First-principles data

| compound | symmetry | functional | volume [Å^3/atom] |
|---|---|---|---|
| Ba2IrPtO6 | Fm-3m, no. 225 | MACE-MPA-0 (machine-learned potential) | 14.0 |